tetragonal BaMg₂Ge₂ (I4/mmm) was studied in r²SCAN+rVV10, where its calculated density equals 4.50 g/cm^3, its signed distance to the hull of all other phases (positive above) equals -14 meV atom⁻¹, its cohesion energy equals 3.37 eV/atom and its D(EF) equals 0.18 per eV per atom.

Within r²SCAN, MAX-phase Ti₂GaN is found to have a calculated density of 5.78 g/cm^3, a signed distance to the hull of all other phases (positive above) of -42 meV atom⁻¹, a cohesion energy of 5.57 eV/atom and a D(EF) of 0.41 per eV per atom. Measurements on it find a density of 5.75 g/cm³ (hexagonal, from lattice parameters).

hexagonal Ti₆SiC₄ (P6₃/mmc) was studied in r²SCAN, where its calculated density equals 4.56 g/cm^3, its signed distance to the hull of all other phases (positive above) equals 65 meV atom⁻¹, its cohesion energy equals 6.64 eV/atom and its D(EF) equals 0.46 per eV per atom.

Within r²SCAN, Ti4CO (I41md) is found to have a calculated density of 4.82 g/cm^3, a signed distance to the hull of all other phases (positive above) of 5 meV atom⁻¹, a cohesion energy of 6.25 eV/atom and a D(EF) of 0.35 per eV per atom.

Within r²SCAN+rVV10, hexagonal Ni₂BiTe (P-6m2) is found to have a calculated density of 10.20 g/cm^3, a signed distance to the hull of all other phases (positive above) of 34 meV atom⁻¹, a cohesion energy of 3.79 eV/atom and a D(EF) of 0.63 per eV per atom.

Within r²SCAN+rVV10, triclinic LiVP₄O₁₂·6H₂O (P-1) is found to have a calculated density of 2.13 g/cm^3, a signed distance to the hull of all other phases (positive above) of 53 meV atom⁻¹ and a cohesion energy of 4.52 eV/atom.

hexagonal CdTe was studied in r²SCAN+rVV10, where its calculated density equals 5.75 g/cm^3, its signed distance to the hull of all other phases (positive above) equals -289 meV atom⁻¹ and its cohesion energy equals 2.41 eV/atom. Experiment gives it a density of 5.9 g/cm³ (wurtzite, 300 K). Experiment gives CdTe (β, F-43m) a cohesive energy of 2.08 eV per atom (298 K).

cubic Zr₃WC₄ (Pm-3m) was studied in r²SCAN, where its calculated density equals 8.60 g/cm^3, its cohesion energy equals 7.60 eV/atom and its D(EF) equals 0.305 per eV per atom.